Computed values

## Al2NiCo (P4/mmm), (110) slab, slab thickness = 8.0 Å
r2SCAN results
surface energy: 2.0 J/m²

## Be4CdS3Se2 (R3m), (11-20) slab, slab thickness = 3.6 Å
PET-OMAD-S (machine-learned potential) results
surface energy: 0.4 J/m²